At the MACE-MPA-0 (machine-learned potential) level, BaMoSb2 in I4/mmm shows a lowest optical phonon at the zone centre (negative if imaginary) of -125.7 cm⁻¹. At the GGA-PBE level, Be2GaN2Cl in P-6m2 (constrained to the Be2LuN2Cl lattice) shows a lowest optical phonon at the zone centre (negative if imaginary) of -296.2 cm⁻¹. According to PET-OMat-S (machine-learned potential), MgAl2O4 in Imma has a lowest optical phonon at the zone centre (negative if imaginary) of 225.2 cm⁻¹. At the GGA-PBE level, Sc2GaN3 in Immm shows a lowest optical phonon at the zone centre (negative if imaginary) of 69.58 cm⁻¹ and a mean electronic relative permittivity of 9.788. At the MACE-MPA-0 (machine-learned potential) level, 2H-CuInO2 (-3.6% equibiaxial strain in (0001)) shows a lowest optical phonon at the zone centre (negative if imaginary) of 37.88 cm⁻¹. According to PBE+D3(BJ), ordered GaSe0.25S0.75 in P3m1 (+1.5% biaxial (0001) strain at constant perpendicular cell length) has a lowest optical phonon at the zone centre (negative if imaginary) of 19.59 cm⁻¹. At the MACE-MPA-0 (machine-learned potential) level, InAlCO in P63mc shows a lowest optical phonon at the zone centre (negative if imaginary) of 64.32 cm⁻¹. At the GGA-PBE level, Sn3SSe2 in P-3m1 (P = 4.5 GPa) shows a lowest optical phonon at the zone centre (negative if imaginary) of 67.17 cm⁻¹.